First-principles data

Compound, Space group, Theory, Remark, ΔEf [eV atom⁻¹]
1T-chromium disulfide, -, rev-vdW-DF2, -, -0.69
BaLuTe2Br, P4/mmm, HSE06, -, -1.76
WCr2PtP, P4/mmm, r²SCAN, -, 0.53
Ag8Ga, I4/mmm, MACE-MPA-0 (machine-learned potential), -, -0.01
La3Y5ScGa6, F222, SG4, doubtful: it includes the strain energy of another functional's geometry, -0.46
Gd2PtAl4Si2, I4/mmm, GGA-PBEsol, -, -0.77
GeV2C2Sn, I-4m2, GGA-PBEsol, -, 0.69
Nb2Se5, Pmma, MACE-MPA-0 (machine-learned potential), -, -0.38
Sr2Ca3Pt2, C2/m, LDA, -, -0.66
CoAgInSb, Pmn2_1, r²SCAN, doubtful: it includes the strain energy of another functional's geometry, 0.13
HfV3C3Si, R3m, r²SCAN+SOC, doubtful: it includes the strain energy of another functional's geometry, -0.61
Cd2Cu4S5Se, P3m1, r²SCAN, -, -0.35
NiPtOCl2, C2/c, r²SCAN, -, -0.64
ErRu2GaC, Cmcm, PET-OMat-S (machine-learned potential), -, -0.39
Hg3PdGa2Al3, P-62m, LDA, doubtful: it includes the strain energy of another functional's geometry, -0.10
Hf2NbSb, P4/mmm, r²SCAN, -, -0.38
CdTl4P4Se, R3m, r²SCAN, -, -0.01
Sn2ZrSe5Te, P3m1, r²SCAN+rVV10, -, -0.75
Zr3TiS, Pm-3m, MACE-MPA-0 (machine-learned potential), -, -0.32
Ba2La2O5, P4/mmm, HSE06, -, -2.98
HfTi3Si2, Fmm2, GGA-PBEsol, -, -0.72
RuPtAl2, Fmm2, mBEEF, doubtful: it includes the strain energy of another functional's geometry, -1.11
Cd3Sn3S4Se2, C2/m, LDA, doubtful: it includes the strain energy of another functional's geometry, -0.49
VZr5C6, C2/m, PET-MAD-S 1.6 (machine-learned potential), -, -0.92